Formula & Symmetry & Theory & Remark & Result & measured \\
\hline
MgAl₂O₄ spinel & Fd-3m & B3LYP & the highest polar mode's & transverse optical phonon frequency at the Γ point 659 cm^-1 & - \\
SrFe12O19 & P63/mmc & r2SCAN+D4 & the highest polar mode's & transverse optical phonon frequency at the Γ point 670 cm^-1 & - \\
BN & F-43m & rev-vdW-DF2 & - & transverse optical phonon frequency at the Γ point 1032 cm^-1 & zone-centre TO phonon 1056 cm⁻¹ (zincblende) \\
NaCl-type KI & - & B3LYP & - & transverse optical phonon frequency at the Γ point 83.2 cm^-1 & zone-centre TO phonon 100.9 cm⁻¹ \\
Ge & - & LAK & - & transverse optical phonon frequency at the Γ point 298 cm^-1; Γ-point LO phonon wavenumber 298 cm^-1 & zone-centre TO phonon 298 cm⁻¹, zone-centre LO phonon 9.12 THz (diamond) \\
Ag₂WO₄ & Pnn2 & GGA-PBEsol & the highest polar mode's & transverse optical phonon frequency at the Γ point 864 cm^-1 & - \\
antifluorite Mg₂Si & - & r2SCAN+D3 & - & transverse optical phonon frequency at the Γ point 294 cm^-1 & zone-centre TO phonon 271 cm⁻¹ (300 K, dispersive Fourier reflection spectroscopy) \\
rock-salt MnO & - & AM05 & the mean of the levels into which its lower symmetry splits it & transverse optical phonon frequency at the Γ point 67.3 cm^-1 & zone-centre TO phonon 262 cm⁻¹ (rocksalt, 298 K, IR reflectance) \\
monoclinic KLuW₂O₈ & - & r2SCAN meta-GGA & the highest polar mode's & transverse optical phonon frequency at the Γ point 927 cm^-1 & - \\
CsCl-type CsI & - & PET-MAD, harmonic, on a structure that the potential relaxed and DFT didn't & - & transverse optical phonon frequency at the Γ point 58.7 cm^-1 & zone-centre TO phonon 64 cm⁻¹ \\
CsCl-type CsBr & - & HSE06+D3 & - & transverse optical phonon frequency at the Γ point 76.6 cm^-1 & zone-centre TO phonon 75 cm⁻¹ (CsCl type) \\
zircon-type LuVO4 & I41/amd & HSEsol & the highest polar mode's & transverse optical phonon frequency at the Γ point 851 cm^-1 & - \\
beta-K₂CrO₄ & - & revPBE+D3 & the highest polar mode's & transverse optical phonon frequency at the Γ point 938 cm^-1 & - \\
rock-salt LiCl & Fm-3m & rev-vdW-DF2 & - & transverse optical phonon frequency at the Γ point 197 cm^-1 & zone-centre TO phonon 191 cm⁻¹ (table mostly at 300 K) \\
Mn₃O₄ & I4₁/amd & HSEsol & the highest polar mode's & transverse optical phonon frequency at the Γ point 624 cm^-1 & - \\
alpha′-Ga₂S₃ & Cc & revPBE+D3 & the highest polar mode's & transverse optical phonon frequency at the Γ point 396 cm^-1 & Ga2S3 (γ, F-43m): zone-centre TO phonon 9.45 THz (298 K, infrared reflectivity) \\
KNb₃O₈ & Cmcm & DFT-LDA & the highest polar mode's & transverse optical phonon frequency at the Γ point 991 cm^-1 & - \\
AlAs & - & r2SCAN-L & - & transverse optical phonon frequency at the Γ point 354 cm^-1 & zone-centre TO phonon 362 cm⁻¹ (zincblende, 298 K) \\
tetragonal BiOBr & P4/nmm & GGA-PBEsol & the highest polar mode's & transverse optical phonon frequency at the Γ point 461 cm^-1 & - \\
1T-ZrS₂ & P-3m1 & r2SCAN0 & the highest polar mode's & transverse optical phonon frequency at the Γ point 344 cm^-1 & - \\
zinc-blende HgSe & - & rev-vdW-DF2 & - & transverse optical phonon frequency at the Γ point 117 cm^-1 & zone-centre TO phonon 130 cm⁻¹ \\
CsCl-type TlI & - & revPBE+D3 & D3 may have made this false; too near zero to be told from an imaginary frequency & transverse optical phonon frequency at the Γ point 3.58 cm^-1 & zone-centre TO phonon 53 cm⁻¹ (CsCl type, infrared absorption) \\
YAG (Y₃Al₅O₁₂) & - & r2SCAN+rVV10 & the highest polar mode's & transverse optical phonon frequency at the Γ point 796 cm^-1 & - \\
AlSb & - & HSEsol & - & transverse optical phonon frequency at the Γ point 323 cm^-1 & zone-centre TO phonon 318.7 cm⁻¹ (zincblende, first-order Raman scattering) \\
CsCl-type TlBr & - & revTPSS & - & transverse optical phonon frequency at the Γ point 45.1 cm^-1 & zone-centre TO phonon 43 cm⁻¹ (infrared reflectivity oscillator fit) \\
xenotime HoPO₄ & - & B3LYP & the highest polar mode's & transverse optical phonon frequency at the Γ point 1048 cm^-1 & - \\
Ba2CuTeO6 & C2/m & revPBE & it relaxed far from the starting structure; the highest polar mode's & transverse optical phonon frequency at the Γ point 617 cm^-1 & - \\
GaP & - & optB88-vdW & - & transverse optical phonon frequency at the Γ point 345 cm^-1 & zone-centre TO phonon 367 cm⁻¹ (300 K) \\
SbSeI & Pnma & BLYP & it relaxed far from the starting structure; the highest polar mode's & transverse optical phonon frequency at the Γ point 213 cm^-1 & - \\
rock-salt CaSe & Fm-3m & DFT-LDA & - & transverse optical phonon frequency at the Γ point 191 cm^-1 & zone-centre TO phonon 168 cm⁻¹ \\
zinc-blende GaN & - & r2SCAN+D3 & - & transverse optical phonon frequency at the Γ point 553 cm^-1 & zone-centre TO phonon 554 cm⁻¹ (zincblende, Raman) \\
InN & - & HSE06 hybrid DFT & the highest polar mode's & transverse optical phonon frequency at the Γ point 475 cm^-1 & zone-centre TO phonon 476 cm⁻¹ (wurtzite, 300 K, E1, Raman scattering) \\